At the r2SCAN+rVV10 level, a free-standing Hf0.5Zr0.5O2 slab (parent phase: polar orthorhombic Pca21, orientation: (001), cation layers: 2) (polarization along c, alternating Hf and Zr planes, 1 F⁻ adsorbed on the positive surface and as many O replaced by F on the negative surface per 26 Å² cell) (remark: not checked against measurements; it may have no barrier to the lower form; only metastable) shows a mean bond length of F bound to 1 cation (at the polarization's positive face) of 1.94 Å, a mean Bader charge of F bound to 1 cation (at the polarization's positive face) of -0.73 e, a ⟨d_M–O⟩ for μ_2-O at the positive polar surface of 1.97 Å, a mean QTAIM charge of O with 2 nearest-neighbour cations at the polarisation's positive face of -1.25 e, a ⟨d_M–O⟩ for μ_3-O at the positive polar surface of 2.17 Å and a mean QTAIM charge of O with 3 nearest-neighbour cations at the polarisation's positive face of -1.26 e.

According to r2SCAN+rVV10, a t-HfO2 (100) slab in vacuum (P42/nmc, 8 cation layers) (HF adsorbed on both surfaces at 1 per 37 Å² each, indexed to lattice parameters 3.6, 3.6 and 5.2 Å) (remark: not checked against measurements; it may have no barrier to the lower form; only metastable) has a mean bond distance for surface fluorine with 1 nearest-neighbour cation of 1.93 Å, a mean QTAIM charge of surface fluorine bonded to 1 cation of -0.72 e, an average bond length of 3-fold coordinated surface O of 2.09 Å, a ⟨q_Bader⟩ of surface O_3c of -1.30 e, an average M–OH bond length for surface OH coordinated to 2 cations of 2.21 Å and an average Bader charge of surface OH bonded to 2 cations of -0.69 e.

According to r2SCAN+rVV10, a t-ZrO2 (100) slab in vacuum (P42/nmc, 8 cation layers) (indexing cell: 3.6 × 3.6 × 5.2 Å, surface substitution: O → 2 F, count on each face: 3 per 37 Å² cell) (remark: not checked against measurements; it may have no barrier to the lower form; only metastable) has a mean bond length of F bound to 1 cation (at the face with the higher vacuum level) of 1.89 Å, a mean Bader charge of F bound to 1 cation (at the face with the higher vacuum level) of -0.66 e, a mean M–(μ_3-F) bond distance on the face with the higher vacuum energy level of 2.30 Å, an average Bader charge of F bonded to 3 cations at the surface with the higher vacuum level of -0.79 e, a mean M–(μ_3-O) bond distance on the face with the higher vacuum energy level of 2.09 Å and an average Bader charge of O bonded to 3 cations at the surface with the higher vacuum level of -1.27 e.